## YSi2 [No. 139]
RPA@r2SCAN results
remark: doubtful: it includes the strain energy of another functional's geometry
ΔE_f: -0.21 eV/atom

## Rh2Ni3 [Immm]
DFT (r2SCAN) results
ΔE_f: 0.02 eV/atom

## TeSe3O8 [No. 6]
HSE06+D3(BJ) results
ΔE_f: -0.73 eV/atom

## TaNbCo2Si2 [P-4m2]
DFT (PBEsol) results
ΔE_f: -0.69 eV/atom

## Co6Ru2FeLa3 [No. 12]
DFT (r2SCAN) results
ΔE_f: -0.01 eV/atom

## Cs2MgGeTe4 [I-42m]
TM results
ΔE_f: -0.77 eV/atom

## InAl2Y6Mg3 [No. 71]
vdW-DF2 results
remark: doubtful: it includes the strain energy of another functional's geometry
ΔE_f: -0.30 eV/atom

## TaLuO4 [No. 88]
BLYP results
ΔE_f: -3.43 eV/atom

## SnCuLaS3 [No. 40]
DFT (r2SCAN) results
remark: doubtful: it includes the strain energy of another functional's geometry
ΔE_f: -1.23 eV/atom

## CdPbCaO2I2 [No. 8]
MACE-MPA-0+D3(BJ) (machine-learned potential) results
ΔE_f: -1.67 eV/atom

## Na2TiCrTe4 [P2/m]
r2SCAN+rVV10 results
ΔE_f: -0.85 eV/atom

## Ta2MgO6 [No. 12]
hybrid DFT (HSE06) results
ΔE_f: -2.89 eV/atom

## Al3Rh2Nb [No. 123]
DFT (PBEsol) results
ΔE_f: -0.82 eV/atom

## V3N [No. 182]
revTPSS results
remark: doubtful: it includes the strain energy of another functional's geometry
ΔE_f: -0.69 eV/atom

## InB3N4 [No. 215]
PET-OMat-S (machine-learned potential) results
ΔE_f: -0.22 eV/atom

## Ti2HfSiO8 [No. 35]
MACE-MPA-0 (machine-learned potential) results
ΔE_f: -3.14 eV/atom

## PdCaAs [No. 187]
MS2 results
remark: doubtful: it includes the strain energy of another functional's geometry
ΔE_f: -0.94 eV/atom

## K2FCl [No. 166]
hybrid DFT (HSE06) results
ΔE_f: -2.39 eV/atom

## MnCr3Hf2 [No. 166]
DFT (r2SCAN) results
remark: doubtful: the reference from which the result counts may be unsound
ΔE_f: 0.06 eV/atom

## Ag3Rb3Sb2 [No. 166]
DFT-LDA results
remark: doubtful: it includes the strain energy of another functional's geometry
ΔE_f: -0.29 eV/atom

## Ga2In2AsP3 [No. 6]
PET-OMat-S (machine-learned potential) results
ΔE_f: -0.30 eV/atom

## TaZr2Si6 [No. 21]
r2SCAN+rVV10 results
remark: doubtful: it includes the strain energy of another functional's geometry
ΔE_f: -0.51 eV/atom

## IrCsS2 [No. 194]
DFT (PBEsol) results
ΔE_f: -0.75 eV/atom

## Mg3CdHg2S6 [C2/m]
PBEsol+D3(BJ) results
remark: doubtful: it includes the strain energy of another functional's geometry
ΔE_f: -0.83 eV/atom